## GaAl2As3 [Pmn2_1], (100)-oriented surface, film 12.1 angstroms in thickness
MS2 results
remark: doubtful: it includes the strain energy of another functional's geometry
surface energy: 0.83 J m-2

## Rh2Zn [I4/mmm], (001)-oriented surface, film 21.9 angstroms in thickness
vdW-DF3-opt2 results
remark: doubtful: it includes the strain energy of another functional's geometry
surface energy: 2.96 J m-2

## Y3As2Bi [P-3m1], (10-10)-oriented surface, film 14.3 angstroms in thickness
WC results
remark: doubtful: it includes the strain energy of another functional's geometry
surface energy: 1.59 J m-2

## LaRhSi2 [Cmcm], (001)-oriented surface, film 6.3 angstroms in thickness
HSE06 hybrid DFT results
remark: doubtful: it includes the strain energy of another functional's geometry
surface energy: 1.33 J m-2

## CuCd2GaS4 [Cm], (010)-oriented surface, film 9.7 angstroms in thickness
r2SCAN meta-GGA results
surface energy: 0.36 J m-2

## LiCdInSe3 [Cm], (010)-oriented surface, film 10.5 angstroms in thickness
rMS-RPBEl results
remark: doubtful: it includes the strain energy of another functional's geometry
surface energy: 0.25 J m-2

## PuOCl [P4/nmm], (100)-oriented surface, film 7.9 angstroms in thickness
DFT (PBEsol) results
surface energy: 0.71 J m-2

## ThSi2-type YSi2 [I4_1/amd], (110)-oriented surface, film 13.8 angstroms in thickness
DFT (PBEsol) results
surface energy: 0.91 J m-2